DFT-HSE06 predicts that Ge at the Zr position paired with Sc at the Zr position in monoclinic ZrO2 in No. 14 (charge 0, spin 1/2, about C1 symmetry, nucleus: Zr with 7 O at 2.04 to 2.32 Å, 3.68 Å from the atom with the most spin) (remark: a lower, rearranged state exists; the isotropic part is numerically unsure by about 3 MHz; the isotropic part lacks core polarization) has a ⁹¹Zr Fermi contact term A_iso of 2.40 MHz.